{"compound": "InGaZnO4 with an amorphous structure", "system": "O atom (bonded to 2 In, 1 Ga and 1 Zn; 2.86 Å from the defect) at an O vacancy holding one H (charge -1; as H on metal; the missing O was bonded to 2 Ga and 1 Zn; nearest metals Ga at 1.9 Å, Zn at 2.1 Å, Ga at 2.7 Å, Ga at 3.1 Å and Zn at 3.4 Å)", "method": "HSE06 on r2SCAN geometries", "remark": "such values missed their lab check; a learned potential made the glass; it may ionize in a larger cell; metals trap two of the electrons, and in HSE06 such forms are almost never as stable as charge +1", "C_Q(¹⁷O) [MHz]": 2.49}